Simulation summary

Compound, Symmetry, Method, Result
Hf4Zr2In3C3 (hafnium zirconium indium carbide), "C2/c, #15", r²SCAN, plasma energy 3.82 eV; square root of the mean-square Fermi velocity 6.43 ×10⁵ m/s; resistivity–mean free path product (ρλ) 22.5 ×10⁻¹⁶ Ω m²; lowest plasma frequency ωp 1.84 eV; max. plasma freq. 4.50 eV; resistivity–mean free path product along the best axis 16.7 ×10⁻¹⁶ Ω m²
Rb2NaPbBr5 (rubidium sodium lead bromide), "Cmc2_1, #36", r2SCAN+rVV10, DOS-weighted average of E − E_VBM over occupied Br 4p states -1.14 eV